DFT results

[PBEsol] Ga3Al2As4Sb (Cm, monoclinic), neutral vacancy on the Ga sublattice (site 3 of 3), 30-atom simulation cell, with respect to the elemental phases: defect formation energy = 2.46 eV
[MACE-MPA-0 (machine-learned potential)] Sr2AsCl (R-3m): mean atomic volume = 32.2 A^3/atom
[HSE06+D3(BJ)] AlPSe3 (R3, rhombohedral), 2D sheet, thickness of 2 layers (remark: doubtful): ionisation energy = 4.47 eV
[r2SCAN] W4Ag (I4/m, tetragonal), Au-for-Ag substitution, on 1 of 5 sublattice sites: DOS within ~0.4 eV of E_F = 0.730 states/eV per atom
[HISS] Cd3Zn2S3Se2 (Imm2), (100) surface, 6.0 Å film: calculated VBM–CBM gap = 2.76 eV
[r2SCAN+SOC] BaSnZnSb2 (Cc, monoclinic), neutral vacancy on the Ba sublattice, cell size N_atoms = 30 (remark: doubtful): DOS within ~0.4 eV of E_F = 0.203 states/eV per atom
[r2SCAN] Sr3SSe2 (P-3m1, trigonal): calculated VBM–CBM gap = 2.69 eV
[r2SCAN] Ti4In3(0001) slab (P63/m, hexagonal), t_film = 11.8 Å: DOS within ~0.2 eV of E_F = 1.151 states/eV per atom
[GW (G₀W₀@r2SCAN)] ScSeCl (Pmmn, orthorhombic), 2D sheet, thickness of 3 layers: calculated VBM–CBM gap = 3.10 eV
[HISS] Si5C (P-4m2, tetragonal), Ge-for-C substitution, on 1 of 8 sublattice sites: DOS within ~0.4 eV of E_F = 0.005 states/eV per atom
[PBEsol] HfAuAg (P4/mmm, tetragonal): ΔH_f = -0.35 eV per atom
[LDA] Sb6SSe3Te5 (P1), neutral Te interstitial, 30-atom cell, from the pure elements (remark: doubtful: it includes the strain energy of another functional's geometry): defect formation energy = 1.24 eV